According to PBEsol ΔSCF on r2SCAN+rVV10 geometries, a Br atom (bonded to Ti) of intact adsorbed TiBr4 on Ru(0001)-(2×2) with 0.25 ML of O in hcp sites (adsorbed at a surface density of 0.99 × 10¹⁴ per cm²) (remark: its lab check passed, but had no case like this; partly dissociated, with a bond stretched by over 18%; at best metastable, as a reacted form is lower; a bond of the surface opens) has a binding energy of the Br 3d5/2 photoemission line (zero at the Fermi level, calibrated using one measured line) of 68.39 eV.